[r²SCAN] MnRhIr6 (space group P4/mmm): net magnetic moment μ = 0.00 μB/atom
[HSE06] Cs₂KTmF₆ (space group Fm3̄m) (remark: 4f levels left out): computed energy gap = 8.84 eV